Simulation summary

Compound  Case  Functional  Remark  Stable charge state at the VBM of amorphous InGa3Zn2O8 [e]  Stable charge q with the Fermi energy at the amorphous InGa3Zn2O8 conduction-band edge [e]
near-interfacial V_O in an amorphous HfO2/InGa3Zn2O8 bilayer, both layers amorphous  at a depth of 4.0 Å in amorphous InGa3Zn2O8 from interface 2, with 1 Ga and 3 In nearest neighbors  HSE06 hybrid DFT  one site in one model; shallow levels aren't counted; includes a wider rearrangement of the stack; a lower structure may be missing  2  0.00